Calculated properties

yttrium orthoniobate in C2/m, no. 12 | r2SCAN+D3(BJ)-ATM | mean electronic relative permittivity: 3.978 | long-wavelength refractive index (mean over directions): 1.994